Calculated properties

According to r2SCAN meta-GGA, Li3OCl (Pm-3m) has a calculated band gap of 5.61 eV.
At the DD-r²SCANH level, 6H-carborundum shows a calculated band gap of 3.27 eV. Measurements on SiC (P63mc) find a band gap of 3.0 eV (6H, indirect).
At the HSE06 hybrid DFT level, Rb6Cu3MnTa2Se4S8 (Fddd, no. 70) shows a calculated band gap of 0.00 eV.
According to HSE06 hybrid DFT, BiGaSe3 (Ama2) has a calculated band gap of 1.90 eV.
According to HSE06 hybrid DFT, MnWSb7(BF4)7F36 (Cmm2, no. 35) has a calculated band gap of 1.78 eV.
At the r2SCAN meta-GGA level, W3Re (Cmmm, no. 65) shows a calculated band gap of 0.00 eV. Measurements on W3Re (A15, Pm-3n) find a band gap of 0 eV (a metal, no gap).
According to r²SCAN+rVV10, PtAuSn2 (P-3m1, no. 164) has a calculated band gap of 0.00 eV.
At the r2SCAN meta-GGA level, LiMgAlO3 (P3112, no. 151) shows a calculated band gap of 6.12 eV.
At the DD-RSH-CAM with spin-orbit coupling level, LaLuSi2Se6 (R3, no. 146) shows a calculated band gap of 2.56 eV.
According to HSE06 hybrid DFT, Ti5TcO12 (P-421m, no. 113) has a calculated band gap of 2.16 eV.
At the HSE06 hybrid DFT level, SrAu2O4 (P42/mmc, no. 131) shows a calculated band gap of 3.04 eV.
According to r2SCAN meta-GGA, Ba3Y2Ge3O12 (Ia-3d) has a calculated band gap of 3.38 eV.
According to HSE06 hybrid DFT, AgTaMoS4 (Cmcm, no. 63) has a calculated band gap of 0.85 eV.
At the HSE06 hybrid DFT level, chalcopyrite zinc tin diarsenide shows a calculated band gap of 0.69 eV. When it is measured, the band gap is 0.73 eV.
According to HSE06 hybrid DFT, Cd2Zn2PSeSBr (Pc, no. 7) has a calculated band gap of 2.14 eV.
According to r2SCAN meta-GGA, ZrNiIr (P63/mmc) has a calculated band gap of 0.00 eV.